Simulation summary

Compound & Symmetry & System & Method & Remark & Result \\
\hline
wurtzite GaN with 25% Zn and 8.33% W on the cation sublattice & - & zero stress, single Ga32Zn12W4N48 SQS, monodomain state & r2SCAN & the same calculation in r2SCAN+rVV10 missed its lab check; the gap is narrow, which makes responses unsure & piezoelectric coefficient d33 2.8 pm/V; piezoelectric coefficient d31 -1.3 pm/V; piezoelectric coefficient d15 -2.5 pm/V; d33,f piezo coefficient of a clamped thin film (c-axis direction) 2.08 pm/V \\
amorphous SiO2 surface bearing 4.1 OH groups per nm² & - & reaction [C2H3O2]* + HfCp2Me2 → Me* + [C2H3O2]Hf(C5H5)2Me (HfCp2Me2 = bis(cyclopentadienyl)dimethylhafnium) at a full inhibitor layer of acetic acid (bound by AcOH + OH* → C2H3O2* + H2O; 3.4 per nm²), less one molecule per cell,, surface cell area 1.45 nm² & HSE06-D3(BJ)//r2SCAN+rVV10 & not checked against measurements; from a constrained structure, not a true saddle; one patch of a glass that a learned potential made; the slab has a lower form; the true top may be higher & ETS − E(separated reactants) 0.98 eV; activation barrier relative to the adsorbed state 1.83 eV \\
the reaction Mo(NH)F4* → Mo(HF)NF3* on Mo/N-terminated β-Mo2N(001) & - & - & RPBE//rev-vdW-DF2 & - & reaction barrier measured from the adsorbed reactant 1.13 eV \\
beta-Si3N4 & - & interstitial Fe, total magnetic moment 2 μB for q = 0 and 3 μB for q = -1, metastable configuration at q = 0 & HSE06 + one-dimensional multiphonon theory & a lower electronic state was found; from an extrapolated curve; other routes probably dominate; depends on where the coupling is taken; such values missed their lab check badly, and real capture can be far faster & σp (direct multiphonon, 300 K, q = -1) 8e-19 cm²; σp (direct multiphonon, 150 K, q = -1) 4.6e-19 cm²; σp (direct multiphonon, 450 K, q = -1) 2.2e-18 cm²; Cp (300 K, direct multiphonon capture, defect charge q = -1 before capture) 9.3e-12 cm³/s; apparent activation energy Eσ for hole capture at charge -1, from the cross-section near 300 K 0.05 eV \\
gas-phase ion-pair dissociation e⁻ + WOF4 → WF4⁺ + O⁻ + e⁻ & - & - & B2GP-PLYP-D3(BJ)//ωB97X-D3(BJ) & not checked against measurements & thermochemical onset at 0 K 14.92 eV \\
isolated Kr⁰–Pt⁰ atom pair & - & zero of energy at infinitely separated atoms, lowest electronic state obtained & scalar-relativistic PBE0 & not checked against measurements; lacks spin-orbit coupling, which matters here & pair interaction energy at an interatomic distance of 1.1 Å 143.6 eV; pair interaction energy at an interatomic distance of 1.2 Å 90.68 eV; pair interaction energy at an interatomic distance of 1.3 Å 57.59 eV; pair interaction energy at an interatomic distance of 1.4 Å 36.50 eV; pair interaction energy at an interatomic distance of 1.5 Å 22.89 eV; pair interaction energy at an interatomic distance of 1.6 Å 14.08 eV \\
first intermediate in the aqueous oxidation of the Si-H bond of Si(SiH3)(NH2)(OH)-H (a cluster model of silicon with nitrogen) by H2O2 & - & 3 further explicit waters, etchant at 1 mol/L, multistep oxidation; at this point: adduct & B3LYP-D4/C-PCM & - & d(Si–H) for the bond to the leaving group 1.484 Å \\
zinc-blende ZnS(110), with one H2S for each top Zn, a third of them split into SH and H & - & reaction S-H* + SiMe3(NMe2) → S-SiMe3* + HNMe2 (first ligand exchange), 1.22 nm² supercell & r2SCAN+rVV10 & the reference surface relaxed to a lower form & ZPE correction to the adsorption energy of the unreacted adsorbed state 0.01 eV; ZPE contribution to the overall reaction energy, with reactants and products both at infinite separation 0.09 eV \\
gaseous SiH(NsBu2) & - & name: (di-sec-butylamido)hydridosilicon & ωB97X-D3(BJ) & - & Hirshfeld charge of the silicon atom 0.12 e; Hirshfeld charge on the terminal H atom bonded to the central Si -0.11 e; Hirshfeld charge on the di-sec-butylamido ligand -0.01 e \\
bare Ru(0001) & - & reaction RuO4 → RuO4* (between the inhibitors) at a full inhibitor layer of butanethiol (bound by BuSH → C4H9S* + ½ H2; 5.7 per nm²), 1.57 nm² cell & optB88-vdW//r2SCAN+rVV10 & not checked against measurements; the adsorbed precursor is ionized, so this holds only at about one per cell; the inhibitors move aside, over an unknown barrier; the top may be a constrained point on the way into the layer & activation barrier relative to the adsorbed state 1.34 eV \\
diamond cubic Si & Fd-3m, no. 227 & substitutional Re dopant & r2SCAN & the spin is unsure & unpaired electron count at charge +1 2; unpaired electron count at charge 0 1; unpaired electron count at charge -1 0.0; on-site magnetic moment of Re in the +1 charge state, integrated over the PAW sphere 1.58 μ_B; on-site magnetic moment of Re in the 0 charge state, integrated over the PAW sphere 0.81 μ_B \\
O-substituted N site in an a-HfO2 stack with TiN(111) electrodes on both sides and 5.2 more O per square nanometre & - & depth in electrode 3.6 Å (from interface 1), coordination 6 Ti, sheet density 8.6×10¹³ cm⁻² & HSE06 & one site in one model; run without spin & Bader effective charge of the O atom (negative = electrons gained) -1.48 e \\